| Formula | System | Theory | Remark | Infrared intensity per cell for polarization perpendicular to the surface [km/mol] |
|---|---|---|---|---|
| OH-terminated α-cristobalite SiO2(101) with 4.9 single Si-OH groups per nm² | band of the O-H stretch of OH bonded to Ru and Si (one mode per cell) at the reacting site before the step O-Ru(EtCp)* + N2H4 → O-Ru(NHNH2)* + EtCpH (earlier: Ru(EtCp)(dmpd) binds at O-H and loses dmpd as Hdmpd; dmpd = 2,4-dimethylpentadienyl), supercell cross-section 1.6 nm² | r2SCAN+rVV10 | not checked against measurements | 7.6 |